DFT results

- a 6-atom Co cluster on α-cristobalite SiO2(101) with 2.4 OSiMe3 and 2.4 OH per nm², lowest form found, unreacted with the surface: r2SCAN+rVV10 (remark: this method missed its lab check; may include a change of the surface itself; an atom lies within the surface; includes the cost of raising sunken adatoms to the surface; rests on an intact structure that is metastable against reacting with the surface) Eb/n relative to isolated adatoms (positive = attractive) 1.82 eV, single-atom removal energy, referenced to an isolated adatom on the surface 2.56 eV
- the reaction Al(CH3)2Cl* → Al(CH3)Cl* + CH3* on Al/Sc-terminated Al3Sc(111) precovered with 10.3 Sc per nm², 1.16 nm² cell: r2SCAN+rVV10//rev-vdW-DF2 (remark: the same calculation in rev-vdW-DF2 missed its lab check on clean surfaces' barriers; the barrier may be too high, as the path starts above the reactants' lowest state; may include the slab's own magnetism; the clean surface's value is doubtful) difference in gas-referenced transition-state energy between the covered and clean surfaces (covered − clean) -1.38 eV
- HCOOH/GaAs(110), clean surface, adsorbed as the whole molecule, 0.74 per square nanometre: HSE06-D3//r2SCAN+rVV10 (remark: the same calculation in r2SCAN+rVV10 missed its lab check) E_slab+ads − E_slab − E_ads,free -0.89 eV
- amorphous Ga-Zn oxide (Ga:Zn = 1:2), Ga atom (with a share of the trapped electrons; neighbours O at 1.87, 1.91 and 1.93 Å; nearest metal Zn at 2.51 Å; 1.66 Å from the defect) at an O vacancy (charge 0; the missing O was bonded to 1 Ga and 3 Zn; nearest metals Zn at 1.4 Å, Ga at 1.7 Å, Zn at 1.9 Å, Zn at 2.4 Å and Zn at 3.4 Å): r2SCAN meta-GGA (remark: a learned potential made the glass) gain ΔNs in sphere-integrated s-state occupation, referenced to the same atom in the defect-free system 0.09
- amorphous 1:2:1 indium-gallium-zinc oxide, Ga atom (bonded to 4 O; 3.26 Å from the defect) at an O vacancy holding two H (charge +2; as one H on metal and a hydroxyl; the missing O was bonded to 1 In, 1 Ga and 1 Zn; nearest metals Zn at 1.9 Å, Ga at 2.1 Å, In at 2.9 Å, Ga at 3.3 Å and Ga at 3.3 Å): LAK on r2SCAN geometries (remark: such values missed their lab check; a learned potential made the glass) ⁷¹Ga quadrupolar coupling constant C_Q 14.4 MHz
- Si(CH3)3(OC(CH3)(CHC(CH3)(O)))* → acac* + Si(CH3)3* on Cu(111), acac: acetylacetonate: rev-vdW-DF2 (remark: this method missed its lab check) activation barrier relative to the adsorbed reactant 1.54 eV, saddle-point energy with respect to the gaseous reactant 0.50 eV
- monolayer CuLaP2Se6 with a CuInP2S6-type structure, P up, relaxed from a polar starting geometry: r2SCAN meta-GGA (remark: not checked against measurements; another form is lower than the polar one) valence band edge referenced to the upper vacuum level -5.888 eV, conduction band edge Ec relative to the vacuum level on the upper side -4.083 eV
- beta-Ga2O3 (010) (clean surface), C atom (in C2H5; bonded to 3 H and C) of reacted GaEt3 (split into C4H10Ga (on O) and C2H5 (on Ga)), adsorbate coverage of 0.73 per nm²: r2SCAN ΔSCF on r2SCAN+rVV10 geometries (remark: not checked against measurements; the surface is metastable, as it has a lower form; other products may be lower) BE(C 1s) − BE(C 1s of C bonded to 3 H and C in gaseous GaEt3) 0.19 eV, initial-state part of the C 1s shift (relative to C bonded to 3 H and C in gaseous GaEt3) 1.58 eV, screening contribution to the C 1s CLS vs. C bonded to 3 H and C in gas-phase triethylgallium -1.39 eV
- Zn2SnO4 (P4122) with Ti at 1.5×10²¹ cm⁻³ on 6.25% of Zn sites, supercell with periodic neutral dopants, first shell 6 O, lattice vectors of the undoped host (r2SCAN), local symmetry 2: r2SCAN meta-GGA (remark: the same calculation in HSE06 missed its lab check) Δm*_opt/m*_opt due to SOC (rigid-band undoped host, same electron count) 0.0 %
- rutile TiO2 with 1 Zn substituting for Ti and 1 Zn interstitial per 16 formula units, minimum-energy configuration among those examined, no residual stress, sp. gr. Cm: r2SCAN+rVV10 (remark: not checked against measurements; the rutile cell can't hold a distortion that may lower it) avg. bond distance for Ti 1.947 Å, minimum first-shell bond length R_min of Ti 1.812 Å, effective coordination number (ECoN) of Ti 5.6, maximum displacement of titanium atoms from their ideal sites 0.29 Å, avg. bond distance for Zn 1.999 Å, minimum first-shell bond length R_min of Zn 1.886 Å
- amorphous Al2O3 surface at a coverage of 7.2 F atoms per nm², surface Al atom (bonded to F and 3 O; 1.6 Å below the adsorbate-free surface's top heavy atom) beside intact adsorbed H2O2, adsorbate coverage of 0.90 per nm²: HSE06 ΔSCF on r2SCAN+rVV10 geometries (remark: its lab check passed, but had no case like this; one small patch, and a learned potential made the glass; the surface is metastable, as it has a lower form; a bond of the surface opens) aluminum 2p3/2 core-electron binding energy shift (ΔCEBE) from the same level in the substrate -0.10 eV
- hydroxylated HfO2(-111) of the monoclinic phase, with 2.3 terminal and 2.3 bridging OH groups per nm², reaction O-H* + SiBr4 → O-SiBr3* + HBr (first ligand exchange), simulation box cross-sectional area: 1.31 nm2: r2SCAN+rVV10 saddle-point distance R(H···Br) of the bond formed in the reaction 2.06 Å, saddle-point distance R(Si···O) of the bond formed in the reaction 1.74 Å, saddle-point distance R(O···H) of the bond broken in the reaction 1.00 Å, saddle-point distance R(Si···Br) of the bond broken in the reaction 2.60 Å
- Re in P63/mmc, free-standing 1.05 nm thick (10-11) film, 10 atomic layers, both faces Re-terminated and cut 0.35 Å above the next layer, 300 K, current along [1-210]: PBEsol + non-self-consistent spin-orbit coupling on rescaled r2SCAN geometries (remark: not checked against measurements) width-normalized ballistic conductance at ΔEF = -0.2 eV 12.8 G₀/nm, width-normalized ballistic conductance at ΔEF = -0.1 eV 12.7 G₀/nm, width-normalized ballistic conductance at ΔEF = +0.1 eV 13.3 G₀/nm, width-normalized ballistic conductance at ΔEF = +0.2 eV 14.5 G₀/nm
- Al7InN8 in Cm, substitutional Re impurity at the In site, chemically ordered alloy: HSE06 hybrid DFT (remark: spin-orbit coupling matters here, and is left out; less sure for a partly filled d or f shell; the host's gap may be too narrow) triple donor level (3+/2+) above Ev 0.61 eV, triple donor level (3+/2+) below Ec 3.93 eV, double donor level (2+/1+) above Ev 2.33 eV, double donor level (2+/1+) below Ec 2.21 eV, donor level (1+/0) above Ev 3.23 eV, donor ionization energy (1+/0) 1.31 eV
- bare tetragonal SrTiO3(001), SrO-ended, etch step CH3F(g) → CH3 (on 1 O) + F (on 2 Sr), with the surface's Ti-O parted (CH3F breaking its C-F bond), 1.21 nm² cell: RPBE//r2SCAN+rVV10 (remark: not checked against measurements) activation barrier relative to the adsorbed state 1.87 eV, apparent activation barrier relative to the separated reactants 1.85 eV, reverse reaction barrier 3.19 eV
- solid Os(tfac)2(CO)2, disordered molecular solid treated as ordered, P-1 symmetry, primitive cell of 2 formula units, packing assumed from the corresponding ruthenium compound: PBE0-D4//rev-vdW-DF2 (remark: the same calculation in rev-vdW-DF2 missed its lab check on differences between like compounds; melting and decomposition are ignored; this method overstates metal-organics' vapor pressures, on average over tenfold) log₁₀[p_vap(25 °C)/Pa] 0.9, log₁₀[p_vap(75 °C)/Pa] 3.2, log₁₀[p_vap(125 °C)/Pa] 5.0, sublimation temperature at 1 Torr vapor pressure 323 K
- the reaction MoBr4* → MoBr3* + Br* on Mo(110) precovered with 10.7 CO per nm², 1.12 nm² cell: optB88-vdW//rev-vdW-DF2 (remark: the same calculation in rev-vdW-DF2 missed its lab check on clean surfaces' barriers; any barrier to entering the layer is left out) saddle-point energy with respect to the gaseous reactant -1.42 eV
- O vacancy decorated with 2 H atoms in the interfacial region of HfO2 on Ge(001), in amorphous HfO2, 0.4 Å from interface 1, where the upper (001) face of Ge meets HfO2: HSE06 hybrid DFT (remark: one site in one model; includes a wider rearrangement of the stack; its rebonding leaves an atom further out short of a bond; not checked against measurements) energy required to remove 2 H as free atoms, with the charge staying at -1 4.54 eV, energy required to remove 2 H as free atoms, with the charge staying at -2 4.52 eV
- ruthenium metal in P63/mmc, shear plane (0001), shear direction [2-1-10], remaining stresses zero: r2SCAN meta-GGA interatomic distance of the Ru-Ru neighbours stretched most by the load at 0% strain in shear 2.641 Å, interatomic distance of the Ru-Ru neighbours stretched most by the load at 1.4% strain in shear 2.657 Å, interatomic distance of the Ru-Ru neighbours stretched most by the load at 3.5% strain in shear 2.683 Å, interatomic distance of the Ru-Ru neighbours stretched most by the load at 7% strain in shear 2.731 Å
- one Sc atom in W(100) (substitutional site, top surface layer): rev-vdW-DF2 (remark: this method missed its lab check on pure metals) energy to replace one tungsten atom with scandium using the elemental solids as reservoirs -2.10 eV, energy change on moving the impurity to this site from an equivalent site 4.6 Å below the surface -2.71 eV
- amorphous 3:2:1 indium-gallium-zinc oxide, O atom (bonded to 4 In; 2.77 Å from the defect) at interstitial H (charge -1; as a hydroxyl; nearest metals In at 2.6 Å, Ga at 2.6 Å, In at 2.6 Å, In at 2.6 Å and Ga at 2.9 Å): HSE06 on r2SCAN geometries (remark: such values missed their lab check; a learned potential made the glass; it may ionize in a larger cell; metals trap two of the electrons, and in HSE06 such forms are almost never as stable as charge +1) ¹⁷O quadrupole coupling C_Q (eQV_zz/h) 1.37 MHz
- rhodium aluminide in Pm-3m, I at a vacancy trap on the Rh sublattice: PBEsol on rescaled r2SCAN geometries (remark: not checked against measurements; the small cell strains the interstitial, raising its energy) log₁₀ cv for 50% I trapping at 100 °C (cv in vacancies per host atom) -86.4, log₁₀ cv for 50% I trapping at 400 °C (cv in vacancies per host atom) -47.8, log₁₀ cv for 50% I trapping at 800 °C (cv in vacancies per host atom) -29.9
- ferroelectric lithium tantalate in R3c, substitutional Mn impurity at the Ta site: r2SCAN meta-GGA unpaired electron number in the q = +2 state 0.0, unpaired electron number in the q = -1 state 3, unpaired electron number in the q = -2 state 4, unpaired electron number in the q = -3 state 5, on-site magnetic moment of Mn in the -1 charge state, integrated over the PAW sphere 2.79 Bohr magnetons, on-site magnetic moment of Mn in the -2 charge state, integrated over the PAW sphere 3.67 Bohr magnetons
- a 2-atom Re cluster on monolayer WS2, unreacted with the surface: HSE06+D3(BJ)//r2SCAN+rVV10 (remark: the same calculation in r2SCAN+rVV10 missed its lab check; rests on an intact structure that is metastable against reacting with the surface) flat-lying to heaped or upright conversion energy -0.84 eV